At the rVV10 level, PdRuGe in F-43m shows a volume of 16.8 Å³ per atom. At the r²SCAN level, Zr in Fm-3m shows a density of states within about 0.2 eV of the Fermi level of 1.409 states/eV per atom, a mean Fermi velocity of 4.995 10⁵ m/s, a Drude plasma energy (mean over directions) of 6.536 eV and a resistivity times mean free path, ρλ (mean over directions) of 6.179 10⁻¹⁶ Ω m².